DFT results

Ba1 Pd2 Se4 (#11); r²SCAN+rVV10; energy offset between the first and second valence bands 0.02 eV
Ho2 O6 Rb3 Tb1 (#12); r²SCAN shifted to the HSE06 gap (remark: 4f levels left out); photon energy at which the direct absorption coefficient reaches 1 μm⁻¹ 5.25 eV; computed energy difference ΔE (absorption onset minus band gap) 0.17 eV; photon energy at which the direct absorption coefficient reaches 10 μm⁻¹ 5.55 eV; direct optical absorption coefficient α at λ = 589 nm 0.00 per μm; theoretical maximum power conversion efficiency of a 0.5 μm thick solar cell from direct absorption 0.0 %
Pd1 Pt1 Zr4 (#124); r2SCAN meta-GGA; distance between nearest palladium atoms 2.72 Å; distance between nearest platinum atoms 2.72 Å; minimum zirconium–platinum bond distance d_min 2.85 Å
Co1 Pt1 Ti2 (#10); r²SCAN + SOC; MAE/V 0.42 MJ/m³; MCA energy 0.15 meV per magnetic atom; spin contribution to the magnetization 0.06 T
La1 Pt1 Sn2 (#63); r2SCAN meta-GGA; R(450 nm) 49 %; R(550 nm) 49 %; R(633 nm) 48 %; R(650 nm) 49 %
LiPmTe2 (R-3m); r²SCAN+rVV10; electron effective mass mn* (density of states) 1.0 m_0; effective density of states in the conduction band at 300 K 2.6e+19 cm⁻³; E_CB2 − E_CB1 2.39 eV; hole effective mass 0.52 m_0; effective hole mass for density of states calculations 0.98 m_0; Nv at 300 K 2.4e+19 cm⁻³
B1 Co3 Fe1 Y1 (#191); r2SCAN meta-GGA; minimum cobalt–boron bond distance d_min 2.06 Å; minimum iron–cobalt bond distance d_min 2.44 Å; minimum yttrium–cobalt bond distance d_min 2.92 Å; minimum yttrium–iron bond distance d_min 2.92 Å
Ga1 Se2 Te1 (#1); r²SCAN+rVV10; volume per atom 29.8 Å^3/atom
Ba1 Na1 O4 V1 (#63); r2SCAN meta-GGA; hull distance 80 meV/atom; energy of cohesion 5.50 eV atom⁻¹; ρ 3.82 g cm⁻³
Cu1 Mo1 Zr2 (#123); r2SCAN meta-GGA; modulus of elasticity in shear 39.5 GPa; modulus of elasticity 108 GPa; negative ratio of transverse to axial strain 0.36; ρ 7.89 g cm⁻³; hydrostatic bulk modulus 131 GPa; A^U 0.35
Mg8PdZn3 (P2); r2SCAN meta-GGA; minimum palladium–zinc bond distance d_min 2.68 Å; distance between nearest zinc atoms 2.68 Å; minimum magnesium–palladium bond distance d_min 2.73 Å; minimum magnesium–zinc bond distance d_min 2.77 Å
La2Mn2Ge2N (C2/m); r2SCAN meta-GGA; stiffness coefficient c44 66.1 GPa; stiffness coefficient c55 44.9 GPa; stiffness coefficient c66 52.6 GPa; stiffness coefficient c15 -4.7 GPa; stiffness coefficient c25 -1.0 GPa; stiffness coefficient c35 -18.9 GPa
Tb2Rh3Ge5 (Ibam); r2SCAN meta-GGA; 4p-projected electron count per Ge site in the occupied bands 2.7; DOS-weighted average of E − EF over occupied Ge 4p states -3.69 eV
Ag2 Au9 Pt1 (#123); r2SCAN meta-GGA; CIELAB lightness L* 82; CIELAB a* 4; yellowness (b*) 10; C*ab 11
F6 K1 Mn1 (#2); HSE06 hybrid DFT; computed Eg (direct) 1.94 eV
B1 F4 Ga1 (#62); HSE06 hybrid DFT; computed Eg (direct) 6.14 eV; computed energy gap including spin-orbit interaction 6.13 eV
Cs1 Nb2 P1 S10 (#7); r²SCAN+rVV10; hull distance 0.0 meV/atom; energy of cohesion 4.36 eV atom⁻¹; ρ 3.27 g cm⁻³
Ca1 Hf4 N5 (#166); r2SCAN meta-GGA; σ_abs/V for a small spherical nanoparticle in water at λ = 400–700 nm 52 μm²/μm³; σ_abs/V for a small spherical nanoparticle in water at λ = 700–1350 nm 2.4 μm²/μm³
LaPt2B2C (I4/mmm); r2SCAN meta-GGA; Drude plasma energy ħΩ_p 4.78 eV; root-mean-square Fermi velocity 5.87 ×10⁵ m/s; resistivity–mean free path product (ρλ) 13.4 ×10⁻¹⁶ Ω m²; lowest plasma frequency ωp 4.70 eV; largest intraband plasma frequency 4.93 eV; ρ × λ (best axis) 12.5 ×10⁻¹⁶ Ω m²
Bi3 In1 Na4 S8 (#166); r2SCAN meta-GGA; ab-plane effective electron mass 0.34 m_0; electron effective mass me* along the c direction 0.42 m_0
Ni2 Pd1 Y4 (#122); r2SCAN meta-GGA; real part of the dielectric constant at a wavelength of 633 nm -5.5; ε2 at 633 nm 18
Cd3 Cl7 Tl1 (#12); r²SCAN+rVV10; E_f -1.35 eV atom⁻¹
Fe3 O12 P3 Sr1 (#74); r²SCAN+U; ⟨V_Bader⟩(Sr) 18.1 Å3; ⟨V_Bader⟩(Fe) 8.9 Å3; ⟨V_Bader⟩(P) 2.8 Å3; ⟨V_Bader⟩(O) 14.5 Å3
Al5 Ta3 (#65); r2SCAN meta-GGA; minimum tantalum–aluminum bond distance d_min 2.72 Å; distance between nearest aluminum atoms 2.78 Å